Simulation summary

Formula; Space group; Case; Theory; Remark; Surface energy γ [J m⁻²]
(100) B2Ir surface; Pmmn; 4.7 Å film; PBEsol; -; 2.31
(11-20) AgAl2Cu3 surface; P3m1; 5.5 Å film; PET-OMAD-S (machine-learned potential); -; 1.32
BaIn4Sb2; C2/m; (010) surface, 7.6 Å film; PET-MAD-S 1.6 (machine-learned potential); -; 0.39
(110) Au5Bi4Cu surface; I4; 6.1 Å film; PBEsol; -; 0.53
(001) Mg3MoN3 surface; Cmcm; 4.4 Å film; PBEsol; -; 0.98
Al2BAs3; Imm2; (100) surface, 11.2 Å film; LAK; doubtful: it includes the strain energy of another functional's geometry; 0.78
(101) Cu2Se4Si surface; I-42m; 4.7 Å film; r2SCAN; -; 0.31
(100) Cl4Cs2F2Mn surface; I4/mmm; 3.4 Å film; PET-OMat-S (machine-learned potential); -; 0.11
(110) ordered In0.6Ga0.4Te surface; I4/mmm; 9.1 Å film; PET-OMAD-S (machine-learned potential); -; 0.22
(10-10) AuIn3Ni2Y3 surface; P-62m; 6.5 Å film; PET-OMat-S (machine-learned potential); -; 1.16
(010) LaMg2Pt surface; Cmcm; 15.5 Å film; HSE06; doubtful: it includes the strain energy of another functional's geometry; 0.88
(11-20) CuMoNi surface; P-6m2; 10.2 Å film; HISS; doubtful: it includes the strain energy of another functional's geometry; 2.73
(11-20) ordered ScP0.5As0.5 surface; R-3m; 7.5 Å film; HSE06; doubtful: it includes the strain energy of another functional's geometry; 1.50
(10-10) Ag5Al surface; P-62m; 8.6 Å film; HSE06; doubtful: it includes the strain energy of another functional's geometry; 0.94
(010) IrSiTe surface; P21/c; 9.4 Å film; LDA; doubtful: it includes the strain energy of another functional's geometry; 1.64
Ti2RuRh; Fm-3m; (110) surface, 10.8 Å film; PBEsol; -; 2.20
MoNi5; Cmmm; (100) surface, 3.6 Å film; vdW-DF-C09; doubtful: it includes the strain energy of another functional's geometry; 3.24
Ag5Cu3; C2/m; (100) surface, 4.5 Å film; PBEsol; -; 1.35
(11-20) MoPd3 surface; R-3m; 11.0 Å film; r2SCAN; -; 1.93
(100) In2N4ScY surface; I-4m2; 4.7 Å film; r2SCAN; -; 0.97
Au5Ag4Zn; P4/mmm; (101) surface, 11.4 Å film; vdW-DF3-opt1; doubtful: it includes the strain energy of another functional's geometry; 1.29
(010) AuSbSn3 surface; P21/c; 8.9 Å film; rev-vdW-DF2; doubtful: it includes the strain energy of another functional's geometry; 0.48
(10-10) IrNi5 surface; P-62m; 3.8 Å film; LDA; doubtful: it includes the strain energy of another functional's geometry; 3.07
Sn2STe; Pmc21; (010) surface, 9.2 Å film; PET-OMAD-S (machine-learned potential); doubtful: the cells may differ in a second way, such as a distortion that only some of them made, so their differences needn't come from the stated change; 0.26